{"compound": "CuAgIr4", "space_group": "Amm2", "system": "+2.4% uniaxial deformation along [010]", "method": "r2SCAN", "electronic density of states near the Fermi level (within about 0.2 eV) [states/eV per atom]": 1.198, "energy relative to the unstrained structure [meV atom⁻¹]": 6.135, "applied uniaxial stress (σ > 0 for tension) [GPa]": 4.931}
{"compound": "AlGa5N3As3", "space_group": "P3m1", "system": "biaxial ε∥ = +2.4%, (0001) plane", "method": "PET-MAD-S 1.6 (machine-learned potential)", "average volume per atom [Å³/atom]": 17}
{"compound": "TlInF6", "space_group": "R-3", "system": "in the BiTlF6 lattice", "method": "revTPSS", "CBM effective mass [m₀]": 0.50}
{"compound": "BaMgAg2Al", "space_group": "I-4m2", "system": "+1% uniaxial strain along [110], other dimensions held", "method": "MACE-MPA-0 (machine-learned potential)", "energy relative to the unstrained structure [meV atom⁻¹]": 0.382, "applied uniaxial stress (σ > 0 for tension) [GPa]": 0.473}
{"compound": "La4SnSiGe4", "space_group": "P4/m", "method": "r2SCAN", "E_form [eV atom⁻¹]": -0.8}
{"compound": "SnHf4Se6Te4", "space_group": "P3m1", "method": "rev-vdW-DF2", "electronic density of states near the Fermi level (within about 0.4 eV) [states/eV per atom]": 0.266}
{"compound": "Al4Co5", "space_group": "I4/mmm", "method": "PBEsol+DMFT", "max. long-lived d moment (PM state) [μB]": 0.391, "largest instantaneous d-electron local moment [μB]": 1.424, "mass enhancement m*/m": 1.680}
{"compound": "Pt7Mn", "space_group": "I4/mmm", "system": "+2.25% uniaxial deformation along [001]", "method": "PBEsol", "remark": "doubtful: the k-mesh, or the interpolation on it, may be too coarse", "length of lattice vector a [angstrom]": 5.487, "lattice constant c [angstrom]": 7.918, "mean NN distance [angstrom]": 2.744, "shortest Mn–neighbor distance in the first coordination shell [angstrom]": 2.744, "longest Mn bond length in the first coordination shell [angstrom]": 2.772}